{"formula": "2H-CuScO₂", "sg": "P6₃/mmc", "case": "-2% uniaxial strain along [1-100]", "xc": "LDA", "energy relative to the unstrained cell [meV/atom]": 2.921, "uniaxial stress, positive in tension [GPa]": -3.818}